{"formula": "zinc telluride", "case": "interstitial Ru diffusion, zinc-blende, q=0, unpaired electrons: 2", "xc": "HSE06 hybrid DFT", "remark": "The search reached its limit of time before it had tried every likely hop, so a lower path is likelier than usual; this method missed its lab check", "energy barrier for migration in three dimensions [eV]": 0.79}
{"formula": "orthorhombic P2Sr2Zn", "sg": "Cmc21", "case": "point defect P(Zn), at the chemical potential limit most favorable to the defect", "xc": "r²SCAN+rVV10 with HSE06 band edges", "remark": "further charges may be stable", "formation energy (charge +3, Fermi level at VBM) [eV]": 1.10, "formation energy (charge +2, Fermi level at VBM) [eV]": 1.09, "formation energy (charge +1, Fermi level at VBM) [eV]": 1.24, "formation energy (charge 0, Fermi level at VBM) [eV]": 1.82, "formation energy (charge -1, Fermi level at VBM) [eV]": 2.43, "formation energy (charge -2, Fermi level at VBM) [eV]": 3.90}
{"formula": "orthorhombic BaTe4Y2", "sg": "Pnma", "case": "point defect Y(i), at the chemical potential limit most favorable to the defect", "xc": "r²SCAN+rVV10 with HSE06 band edges", "formation energy (charge +3, Fermi level at VBM) [eV]": -1.41, "formation energy (charge +1, Fermi level at VBM) [eV]": 0.61}
{"formula": "cubic NiO6Sr2Te", "sg": "Fm-3m", "case": "(111)-oriented surface, outermost layer half a layer of Ni, subsurface SrO3, from the bulk band edges", "xc": "HSE06 hybrid DFT", "CBM depth below vacuum [eV]": 2.18}